At the DFT-r2SCAN level, alpha-Zn₃P₂ (pressure: 5 GPa) shows a change in cell volume of -5.675 %.
At the RPA@r²SCAN level, trigonal Al₃Cu₂Ru in P3̄m1, No. 164 shows an enthalpy of formation of -0.39 eV atom⁻¹.